formula; system; functional; remark; result
bare TiN(100) surface; "reaction RuO4 → RuO3* + O* at a full inhibitor layer of octylphosphonic acid (bound by OctPO3H2 → PC8H18O3* + ½ H2; 5.0 per nm²), surface cell area 1.78 nm²"; optB88-vdW//r2SCAN+rVV10; "not checked against measurements; its electronic state is in doubt; other bonds change too"; ΔE, separated reactants → adsorbed products -2.50 eV
Ru(0001), with a full layer of H in fcc hollows; reaction MoOCl4 → MoOCl3* + Cl*, 1.01 nm² cell; r2SCAN+rVV10; not checked against measurements; ΔE, separated reactants → adsorbed products -0.58 eV
a-HfO₂ with an OH site density of 6.7 sites/nm²; "reaction O-H* + HfCl4 → O-HfCl3* + HCl at a full inhibitor layer of butanoic acid (bound by nPrCOOH + OH* → C4H7O2* + H2O; 5.0 per nm²), 1.19 nm² periodic slab, gas held at 10 Pa"; transition-state theory on rev-vdW-DF2//r2SCAN+rVV10; "not checked against measurements; a lower path may exist; from a constrained structure, not a true saddle; one patch of a glass that a learned potential made; with estimated vibrations"; base-10 logarithm of the unimolecular rate constant from the adsorbed state in s⁻¹ at 250 °C -20.2
pristine W(110); "MoCl5 adsorbed on a full inhibitor layer of benzoic acid (bound by PhCOOH → C7H5O2* + ½ H2; 2.0 per nm²), less one molecule per cell,, surface cell area 1.48 nm²"; transition-state theory on rev-vdW-DF2//r2SCAN+rVV10; "not checked against measurements; with estimated vibrations"; "Ea(molecular desorption, 400 °C) in the Arrhenius rate law 6.18 eV; log10 of the molecular desorption rate constant in s⁻¹ at 250 °C -40.9; log10 of the molecular desorption rate constant in s⁻¹ at 400 °C -27.6; log10 of the molecular desorption rate constant in s⁻¹ at 550 °C -19.2"
methyl-functionalized amorphous SiO₂ (model of SiOCH) with 2.8 Si-CH₃/nm² and 1.4 OH/nm²; "reaction O-H* + Cu(hfac)2 → O-Cu(hfac)* + Hhfac (Cu(hfac)2 = bis(hexafluoroacetylacetonato)copper) at a full inhibitor layer of (dimethylamino)trimethylsilane (bound by SiMe3(NMe2) + H* → SiC3H9* + C2H7N; 0.7 per nm²), surface cell area 1.45 nm²"; HSE06-D3(BJ)//r2SCAN+rVV10; "not checked against measurements; one patch of a glass that a learned potential made; the slab may have a lower form"; overall energy change of reaction from isolated reactants to isolated products 1.13 eV
pristine Cu(100); "reaction Ru(EtCp)2 → C14H17Ru* + H* (by C-H scission; Ru(EtCp)2 = bis(ethylcyclopentadienyl)ruthenium) at a full inhibitor layer of butanethiol (bound by BuSH → C4H9S* + ½ H2; 5.9 per nm²), less one molecule per cell,, 1.01 nm² periodic slab, gas held at 10 Pa"; transition-state theory on optB88-vdW//r2SCAN+rVV10; "not checked against measurements; a higher saddle may lie on the way; crowded by its periodic images; the reference layer relaxed to a lower form; with estimated vibrations"; "Ea(from adsorbed state, 250 °C) in the Arrhenius rate law 2.20 eV; base-10 logarithm of the unimolecular rate constant from the adsorbed state in s⁻¹ at 250 °C -7.6"